tetragonal uranium zinc germanide (UZn2Ge2) in I4/mmm, no. 139 was studied in SevenNet-0 (machine-learned potential), where its stiffness matrix element C11 equals 100.4 GPa, its stiffness matrix element C12 equals 74.47 GPa, its stiffness matrix element C13 equals 57.61 GPa, its stiffness matrix element C33 equals 118.6 GPa and its stiffness matrix element C44 equals -16.87 GPa.

Sc2MoS in R-3m was studied in MACE-MPA-0 (machine-learned potential), where its stiffness matrix element C11 equals 147.8 GPa, its stiffness matrix element C12 equals 62.84 GPa, its stiffness matrix element C13 equals 59.13 GPa, its stiffness matrix element C33 equals 151.6 GPa and its stiffness matrix element C44 equals 10.23 GPa.

Within DFT (PBEsol), cubic lead niobium iridium oxide (Pb2NbIrO6) in Fm-3m, no. 225 (in the unit cell of Ba2NbIrO6) is found to have a stiffness matrix element C11 of 293.6 GPa and a stiffness matrix element C12 of 111.8 GPa.

Within DFT (r2SCAN), tetragonal SrAuTeF in P4/nmm, no. 129 (remark: doubtful: the cell is unstable against strain in DFT) is found to have a stiffness matrix element C11 of 94.51 GPa, a stiffness matrix element C12 of 41.88 GPa, a stiffness matrix element C13 of 47.73 GPa, a stiffness matrix element C33 of 58.70 GPa and a stiffness matrix element C44 of -37.32 GPa.

Within PET-MAD-S 1.6 (machine-learned potential), GeTa2C2Sn in I-4m2 (remark: doubtful: it relaxed to a cell whose proportions differ from the given one's by over 8%) is found to have a stiffness matrix element C11 of 143.1 GPa, a stiffness matrix element C12 of 111.2 GPa, a stiffness matrix element C13 of 127.4 GPa, a stiffness matrix element C33 of 261.7 GPa and a stiffness matrix element C44 of -84.15 GPa.

Within PET-MAD-S 1.6 (machine-learned potential), cubic Ir-Ti-Ga compound Ir2TiGa in Fm-3m, no. 225 is found to have a stiffness matrix element C11 of 117.8 GPa, a stiffness matrix element C12 of 262.1 GPa and a stiffness matrix element C44 of 103.4 GPa.

Within SevenNet-l3i5 (machine-learned potential), trigonal Co-Cu-In-Sn compound Co3CuInSn in P3m1, no. 156 is found to have a stiffness matrix element C11 of 232.8 GPa, a stiffness matrix element C12 of 130.9 GPa, a stiffness matrix element C13 of 93.71 GPa, a stiffness matrix element C33 of 251.4 GPa and a stiffness matrix element C44 of 22.27 GPa.

Within SevenNet-0 (machine-learned potential), hexagonal Zn-Bi compound ZnBi2 in P6/mmm, no. 191 (remark: doubtful: it relaxed to a cell whose proportions differ from the given one's by over 8%) is found to have a stiffness matrix element C11 of 27.55 GPa, a stiffness matrix element C12 of 44.58 GPa, a stiffness matrix element C13 of 30.01 GPa, a stiffness matrix element C33 of 103.7 GPa and a stiffness matrix element C44 of -1.00 GPa.

Within PET-OMat-S+D3(BJ) (machine-learned potential), tetragonal cesium copper carbide (CsCuC2) in P4_2/mmc, no. 131 is found to have a stiffness matrix element C11 of 149.9 GPa, a stiffness matrix element C12 of 1.78 GPa, a stiffness matrix element C13 of 5.92 GPa, a stiffness matrix element C33 of 17.64 GPa and a stiffness matrix element C44 of 0.59 GPa.

Within PET-OMat-S (machine-learned potential), rhombohedral Rb3TaSeTe3 in R3m, no. 160 (in the unit cell of K3TaSeTe3) is found to have a stiffness matrix element C11 of 21.41 GPa, a stiffness matrix element C12 of 15.14 GPa, a stiffness matrix element C13 of 12.13 GPa, a stiffness matrix element C33 of 33.57 GPa and a stiffness matrix element C44 of 5.62 GPa.

Within PET-OMAD-S (machine-learned potential), ZrScP4 in P6/mmm is found to have a stiffness matrix element C11 of 136.0 GPa, a stiffness matrix element C12 of 144.1 GPa, a stiffness matrix element C13 of 55.99 GPa, a stiffness matrix element C33 of 193.2 GPa and a stiffness matrix element C44 of 9.15 GPa.

rhombohedral C4Cl3CoO4Pb in R3, no. 146 was studied in PET-OMat-S+D3(BJ) (machine-learned potential), where its stiffness matrix element C11 equals 13.61 GPa, its stiffness matrix element C12 equals 3.08 GPa, its stiffness matrix element C13 equals 1.75 GPa, its stiffness matrix element C33 equals 16.35 GPa and its stiffness matrix element C44 equals -0.43 GPa.

Within SevenNet-0 (machine-learned potential), rhombohedral lead molybdenum fluoride (PbMoF6) in R-3m, no. 166 is found to have a stiffness matrix element C11 of 42.80 GPa, a stiffness matrix element C12 of 97.32 GPa, a stiffness matrix element C13 of 38.53 GPa, a stiffness matrix element C33 of 89.58 GPa and a stiffness matrix element C44 of -11.18 GPa.

trigonal Cd3SiS2F6 in P-3m1, no. 164 was studied in SevenNet-l3i5+D3(BJ) (machine-learned potential), where its stiffness matrix element C11 equals 67.08 GPa, its stiffness matrix element C12 equals 49.85 GPa, its stiffness matrix element C13 equals 1.42 GPa, its stiffness matrix element C33 equals 33.46 GPa and its stiffness matrix element C44 equals -6.90 GPa.

tetragonal Li2KICl2 in I-42m, no. 121 was studied in DFT (PBEsol), where its stiffness matrix element C11 equals 19.14 GPa, its stiffness matrix element C12 equals 21.26 GPa, its stiffness matrix element C13 equals 14.96 GPa, its stiffness matrix element C33 equals 27.19 GPa and its stiffness matrix element C44 equals 0.42 GPa.

hexagonal barium palladium sulfide (BaPdS3) in P6_3/mmc, no. 194 was studied in MACE-MPA-0 (machine-learned potential) (remark: doubtful: the cell is unstable against strain in DFT), where its stiffness matrix element C11 equals 68.18 GPa, its stiffness matrix element C12 equals 49.38 GPa, its stiffness matrix element C13 equals 26.09 GPa, its stiffness matrix element C33 equals 63.05 GPa and its stiffness matrix element C44 equals -5.87 GPa.

rhombohedral GaAsO3 in R3m, no. 160 was studied in DFT (r2SCAN) (remark: doubtful: the cell is unstable against strain in DFT), where its stiffness matrix element C11 equals 235.5 GPa, its stiffness matrix element C12 equals 133.8 GPa, its stiffness matrix element C13 equals 35.22 GPa, its stiffness matrix element C33 equals 134.2 GPa and its stiffness matrix element C44 equals 8.39 GPa.

trigonal calcium mercury oxide (Ca2HgO3) in P-3m1, no. 164 was studied in SevenNet-0+D3(BJ) (machine-learned potential) (remark: doubtful: the cell is unstable against strain in DFT), where its stiffness matrix element C11 equals 163.7 GPa, its stiffness matrix element C12 equals 101.9 GPa, its stiffness matrix element C13 equals 80.79 GPa, its stiffness matrix element C33 equals 173.5 GPa and its stiffness matrix element C44 equals -60.27 GPa.

Within SevenNet-0 (machine-learned potential), cubic zirconium ruthenium iron silicide (ZrRuFeSi) in F-43m, no. 216 is found to have a stiffness matrix element C11 of 229.1 GPa, a stiffness matrix element C12 of 163.0 GPa and a stiffness matrix element C44 of -10.91 GPa.

Within PET-OMat-S (machine-learned potential), trigonal Au-Ag-Sn compound AuAg5Sn6 in P-3m1, no. 164 is found to have a stiffness matrix element C11 of 58.50 GPa, a stiffness matrix element C12 of 67.28 GPa, a stiffness matrix element C13 of 42.49 GPa, a stiffness matrix element C33 of 92.57 GPa and a stiffness matrix element C44 of 18.53 GPa.

cubic Ti-Ta-Fe-Pt compound TiTaFePt in F-43m, no. 216 (in the unit cell of TiTaFeCo) was studied in MACE-MPA-0 (machine-learned potential), where its stiffness matrix element C11 equals 264.4 GPa, its stiffness matrix element C12 equals 336.5 GPa and its stiffness matrix element C44 equals 71.30 GPa.

rhombohedral indium molybdenum nitride (InMoN2) in R-3m, no. 166 was studied in PET-OMAD-S (machine-learned potential), where its stiffness matrix element C11 equals 291.3 GPa, its stiffness matrix element C12 equals 84.39 GPa, its stiffness matrix element C13 equals 31.01 GPa, its stiffness matrix element C33 equals 126.2 GPa and its stiffness matrix element C44 equals -6.57 GPa.

Within PET-OMat-S (machine-learned potential), trigonal MgPb5Se2Te4 in P3m1, no. 156 is found to have a stiffness matrix element C11 of 42.88 GPa, a stiffness matrix element C12 of 42.36 GPa, a stiffness matrix element C13 of 10.06 GPa, a stiffness matrix element C33 of 85.34 GPa and a stiffness matrix element C44 of 9.41 GPa.

Within DFT (r2SCAN), trigonal thorium copper phosphide (ThCu2P2) in P-3m1, no. 164 (remark: doubtful: the result may have an error that comes from the set-up or the analysis) is found to have a stiffness matrix element C11 of 192.4 GPa, a stiffness matrix element C12 of 42.26 GPa and a stiffness matrix element C13 of 62.37 GPa.